SrYGa in I4/mmm
functional: HSE06
E_f: -0.40 eV atom⁻¹

Ba₄SnSiS₈ in Pm
functional: PET-OMat-S (machine-learned potential)
E_f: -1.52 eV atom⁻¹

BeCu₂GeTe₄ in I4̄2m
functional: vdW-DF2
E_f: -0.16 eV atom⁻¹

Zr₄LiCu in Cmmm
functional: SCAN+rVV10
remark: doubtful: it includes the strain energy of another functional's geometry
E_f: -0.02 eV atom⁻¹

GaB₃P₂Sb₂ in Cmm2
functional: optPBE-vdW
remark: doubtful: it includes the strain energy of another functional's geometry
E_f: 0.20 eV atom⁻¹

In₃AlP₂Sb₂ in P3m1
functional: PBEsol
E_f: -0.11 eV atom⁻¹

Mo₅W₃ in P4/mmm
functional: PET-OMAD-S (machine-learned potential)
E_f: 0.00 eV atom⁻¹

Ac₂Lu₂TeS₅ in Amm2
functional: PBEsol
E_f: -2.01 eV atom⁻¹

BaLa₂Zn₂ in Cmmm
functional: r2SCAN+SOC
E_f: -0.15 eV atom⁻¹

Sc₂C in Pnnm
functional: r2SCAN
E_f: -0.55 eV atom⁻¹

Sr5CaAg4Zn2 in C2/m
functional: HSE06
E_f: -0.18 eV atom⁻¹

K₂NaOI in P4/mmm
functional: SevenNet-l3i5 (machine-learned potential)
E_f: -1.30 eV atom⁻¹

SrCu₂S₂ in P3̄m1
functional: PET-OMAD-S (machine-learned potential)
E_f: -0.98 eV atom⁻¹

Hg₃STe₂ in P6₃mc
functional: HSE06
remark: doubtful: it includes the strain energy of another functional's geometry
E_f: -0.21 eV atom⁻¹

HgPb₄S₅ in R3̄m
functional: HSE06
E_f: -0.45 eV atom⁻¹

GaSeBr in P21/m
functional: SCAN
remark: doubtful: it includes the strain energy of another functional's geometry
E_f: -0.83 eV atom⁻¹